Computed values

In_P in InP (indium(III) phosphide) (charge -2, atom: In with 4 In at 2.61 to 2.62 Å, part of the defect) was studied in r2SCAN meta-GGA, where its Bader charge of In (ground state) equals -0.15 e and its change in the Bader charge of In (from the perfect crystal) equals -0.97 e.

Within HSE06 ΔSCF, an O atom (bonded to 3 Al at 1.78 to 2.08 Å; 1.9 Å from the defect's centre; 2.5 Å into the amorphous Al2O3 from the interface at the C face (000-1) of 4H-SiC) at an O vacancy (charge +2; 2.1 Å into the amorphous Al2O3 from the interface at the C face (000-1) of 4H-SiC) in a stack of Al2O3 layer on the 4H-SiC(0001) surface (remark: atoms' shifts narrowly missed their lab check; one small model of the interface; includes a wider rearrangement of the stack) is found to have a core-level O 1s binding-energy shift (relative to the same atom without the defect) of 0.97 eV.

Within r2SCAN meta-GGA, a free-standing 1.2 nm thick (10-10) film of NbSi2 [P6222] (17 atomic layers, both faces Si-terminated and cut 0.66 Å above the next Si layer, 300 K, current along [1-210]) (remark: not checked against measurements) is found to have a ballistic conductance per width (Fermi level shifted by -0.2 eV) of 3.33 G₀/nm, a ballistic conductance per width (Fermi level shifted by -0.1 eV) of 3.67 G₀/nm, a ballistic conductance per width (Fermi level shifted by +0.1 eV) of 3.95 G₀/nm and a ballistic conductance per width (Fermi level shifted by +0.2 eV) of 3.94 G₀/nm.

An ordered monolayer of the amine C12H27N (R-NH2 → RNH2*, R = dodecyl) on bare WC(0001), ending in W was studied in BEEF-vdW on rev-vdW-DF2 geometries (remark: this kind of calculation missed its lab check), where its packing density with the lowest energy per molecule (out of 3.9, 4.55 and 5.47) equals 4.55 molecules/nm².

The reaction Ti-O + H2S → Ti-SH + H-O of one molecule with one Ti-O bond in a-TiO2 (scission of a representative 1.94 Å bond, with 6 O around the attacked titanium and 3 Ti around the leaving oxygen, whose other bonds lie 113° and 134° from it) was studied in r²SCAN on r²SCAN+rVV10 geometries (remark: the same calculation in r2SCAN+rVV10 missed its lab check on reaction energies; a learned potential made the glass; other bonds change too; the search is unsure in glasses with a metal; the molecule splits at another bond first), where its reaction energy (from the free gas and the empty glass, negative if favourable) equals 2.10 eV.

Within r2SCAN meta-GGA, an In atom (neighbours O at 2.06, 2.10, 2.11, 2.11 and 2.28 Å; nearest metal Zn at 2.99 Å; 2.26 Å from the defect) at an O vacancy (charge +2; the missing O was bonded to 4 In; nearest metals In at 2.3 Å, In at 2.5 Å, In at 2.6 Å, Zn at 3.2 Å and In at 3.4 Å) in a-In–Ga–Zn–O with cation ratio In:Ga:Zn = 4:2:3 (remark: not checked against measurements; a learned potential made the glass; without the cell's charged background, about 0.2 eV higher per unit of positive charge; with the core hole its sign may differ) is found to have an initial-state In 1s binding-energy shift (relative to its element's mean in the defect-free film) of -0.09 eV and an initial-state In 1s binding-energy shift (relative to the same atom without the defect) of 0.33 eV.

Within rev-vdW-DF2, CH3C(CH2)CH3 adsorbed on the Si-terminated Mo3Si(110) surface precovered with 14.8 Si atoms/nm² (surface cell area 1.35 nm²) (remark: this method missed its lab check on clean surfaces; the surface itself rearranges; the layer rearranges into a higher form than its reference, and a lower one may exist; an adsorbed state may be short-lived; the layer has a lower arrangement that the search missed; it binds differently on the clean surface) is found to have a change in adsorption energy from the clean surface (positive if weaker) of -0.97 eV.

An In atom (bonded to 5 O and 1 H; to 6 O without the defect; 2.30 Å from the defect) at an O vacancy holding one H (charge +1; as H on metal; the missing O was bonded to 3 In and 1 Zn; nearest metals In at 2.2 Å, In at 2.5 Å, Zn at 2.5 Å, In at 2.5 Å and In at 3.0 Å) in amorphous In-Ga-Zn oxide (In:Ga:Zn = 1:3:6) was studied in r2SCAN meta-GGA (remark: such values missed their lab check, which had only other elements; a learned potential made the glass; the sign means little, as η is near 1), where its quadrupole coupling C_Q of ¹¹⁵In equals 188 MHz and its field-gradient asymmetry η equals 0.92.

Within PBE0-D3(BJ)/SMD//B3LYP-D4, the aqueous Si-O bond scission in Si(NH2)2(OH)-OSiH3, a silicon oxynitride cluster, by HF in the presence of HCl (associative route in 1 M pre-associated etchant with 3 extra explicit solvent waters) (remark: this method missed its lab check; probably overstates the barrier, as another protonated group would leave first; another path, with a much lower barrier, may be taken instead) is found to have a Gibbs energy barrier at 25 °C (largest rise from the reactants or any minimum reached first) of 35.6 kJ/mol and a log10 of the Eyring rate per bond in s⁻¹ (25 °C, 1 mol/L of preassociated etchant) of 6.6.

(Sr, Ge) co-doped layered hexagonal AlN with 12.5% Sr and 12.5% Ge on the cation sites, layers held flat (no applied stress, one SQS realization with cell contents Al36Sr6Ge6N48) was studied in GGA-PBEsol (remark: not checked against measurements), where its lattice constant a equals 3.424 Å and its lattice constant c equals 4.338 Å.

Within harmonic transition-state theory on RPBE//rev-vdW-DF2, the reaction Al(CH3)3Cl* + NiCl* → Al(CH3)2Cl* + Ni(CH3)Cl* on the Al-terminated NiAl(100) surface (remark: the saddle has no imaginary mode on a rigid slab; close to its periodic image, so may depend on the cell's size) is found to have a log10 of the backward rate constant in s⁻¹ (300 °C, per site at unit coverages) of -1.6.

Within GGA-PBEsol, Re_3 cluster on monolayer WS2 (most stable configuration found, no reaction with the surface) (remark: the same calculation in r2SCAN+rVV10 missed its lab check; the intact adatom is only metastable; rests on an intact structure that is metastable against reacting with the surface) is found to have a binding energy per atom against isolated adatoms (positive if bound) of 2.51 eV and an energy to detach one atom as an isolated adatom of 4.33 eV.

a single Ir adatom on Ag(111) under 1.5% of biaxial tension was studied in transition-state theory on r²SCAN+rVV10 (remark: not checked against measurements; the saddle is unconfirmed; functionals disagree on its spin; only a scale, as the barrier is under 3 kT), where its rate per path of hopping in the easiest direction (25 °C) equals 3.7e+11 s⁻¹, its rate per path of hopping in the easiest direction (100 °C) equals 4.9e+11 s⁻¹, its rate per path of hopping in the easiest direction (250 °C) equals 6.9e+11 s⁻¹ and its rate per path of hopping in the easiest direction (400 °C) equals 8.4e+11 s⁻¹.

Within RPBE, interstitial H at the coincidence interface of IrAl(110) with O-terminated α-quartz SiO2(0001) (one solute atom per 1.27 nm², matched at 10:6 surface cells, rotated by 0°, SiO2 strained by 1.4% and -0.6%) (remark: the same calculation in r2SCAN missed its lab check; an idealized interface, with no sites tried inside the SiO2; the partner has distorted; the fracture surfaces are metastable; the conductor would break within itself first; the bare oxygen-rich face may have a lower form) is found to have a Rice-Wang change in the work of separation per solute atom (negative if embrittling) (solute on the IrAl fracture surface) of 0.10 eV.

Within rev-vdW-DF2, HCHO* dissociation to HCO* + H* on O/Mo(110) with 10.7 O atoms/nm² (surface cell area 1.12 nm²) (remark: this method missed its lab check on clean surfaces' barriers; the layer rearranges into a lower form than its reference; the layer has a lower arrangement that the search missed) is found to have a reverse activation barrier from the separately adsorbed products of 1.01 eV.

Within r2SCAN meta-GGA, an O atom (bonded to 2 In and 2 Zn; 3.83 Å from the defect) at interstitial H (charge -1; as H on metal; nearest metals Zn at 1.9 Å, In at 1.9 Å, Zn at 2.1 Å, Zn at 2.2 Å and In at 3.4 Å) in a-In–Ga–Zn–O with cation ratio In:Ga:Zn = 2:1:3 (remark: not checked against measurements; a learned potential made the glass; usually not the lowest form at this charge; includes a lasting rearrangement of the glass; without the cell's charged background, about 0.2 eV higher per unit of positive charge; with the core hole its sign may differ) is found to have an initial-state O 1s binding-energy shift (relative to its element's mean in the defect-free film) of -0.43 eV and an initial-state O 1s binding-energy shift (relative to the same atom without the defect) of -0.50 eV.